First-principles data

We ran LDA on brucite MgH<sub>2</sub>O<sub>2</sub> in P-3m1 (biaxial ε<sub>∥</sub> = +1%, (0001) plane) and found that its energy relative to the unstrained cell is 0.905 meV/atom and its mean in-plane stress, positive in tension is 2.222 GPa.
We ran GFN1-xTB (tight binding) on SnSi<sub>3</sub> in P3m1 (biaxial ε<sub>∥</sub> = -2%, (0001) plane) and found that its energy relative to the unstrained cell is 8.965 meV/atom and its mean in-plane stress, positive in tension is -3.010 GPa.
When B2 IrAl (biaxial ε<sub>∥</sub> = -0.5%, (001) plane) is calculated with PET-OMat-S (machine-learned potential), the energy relative to the unstrained cell is 0.618 meV/atom and the mean in-plane stress, positive in tension is -1.397 GPa.
We ran PET-OMAD-S (machine-learned potential) on dicalcium nitride in R-3m (+1.5% (0001) biaxial strain, out-of-plane dimension fixed) and found that its energy relative to the unstrained cell is 3.888 meV/atom and its mean in-plane stress, positive in tension is 1.607 GPa.
When sodium azide in R-3m (biaxial ε<sub>∥</sub> = +1.6%, (0001) plane) is calculated with LDA, the energy relative to the unstrained cell is 0.929 meV/atom and the mean in-plane stress, positive in tension is 0.671 GPa.
When α-lithium aluminate (under uniaxial strain of -3% in the [0001] direction) is calculated with PET-OMat-S (machine-learned potential), the energy relative to the unstrained cell is 5.848 meV/atom and the uniaxial stress, positive in tension is -7.847 GPa.
We ran GFN1-xTB (tight binding) on cubic BAs in F-43m (+1.2% uniaxial strain along [111]) and found that its energy relative to the unstrained cell is 2.002 meV/atom and its uniaxial stress, positive in tension is 4.047 GPa.
We ran PBE on zinc-blende CdS in F-43m (+1.5% biaxial strain in the (001) plane) and found that its energy relative to the unstrained cell is 1.649 meV/atom and its mean in-plane stress, positive in tension is 0.694 GPa.
When GaAlPSb in Pmm2 (under uniaxial strain of -2.4% in the [010] direction) is calculated with TPSS, the energy relative to the unstrained cell is 5.070 meV/atom and the uniaxial stress, positive in tension is -2.603 GPa.
We ran LDA on graphite (C) in P63/mmc (+1% biaxial strain in the (0001) plane) and found that its energy relative to the unstrained cell is 6.631 meV/atom and its mean in-plane stress, positive in tension is 12.38 GPa.
When SrGaSiH in P3m1 (biaxial ε<sub>∥</sub> = +3.6%, (0001) plane) is calculated with PBE+D3(BJ), the energy relative to the unstrained cell is 22.74 meV/atom and the mean in-plane stress, positive in tension is 5.140 GPa.
We ran PET-OMat-S (machine-learned potential) on rocksalt lead telluride in Fm-3m (biaxial ε<sub>∥</sub> = +2.25%, (001) plane) and found that its energy relative to the unstrained cell is 10.41 meV/atom and its mean in-plane stress, positive in tension is 1.969 GPa.
We ran PBEsol on NaCl-type strontium selenide (biaxial ε<sub>∥</sub> = -1.5%, (001) plane) and found that its energy relative to the unstrained cell is 5.442 meV/atom and its mean in-plane stress, positive in tension is -1.954 GPa.
When cubic calcium fluoride (+4.5% (001) biaxial strain, out-of-plane dimension fixed) is calculated with PBEsol, the energy relative to the unstrained cell is 29.81 meV/atom and the mean in-plane stress, positive in tension is 7.822 GPa.
When delta-titanium nitride (+2% [111] uniaxial strain, lateral dimensions fixed) is calculated with MEAM (force field), the energy relative to the unstrained cell is 6.464 meV/atom and the uniaxial stress, positive in tension is 10.64 GPa.
We ran PBE+D3 on antifluorite potassium telluride (biaxial ε<sub>∥</sub> = -2%, (001) plane) and found that its energy relative to the unstrained cell is 2.826 meV/atom and its mean in-plane stress, positive in tension is -0.466 GPa.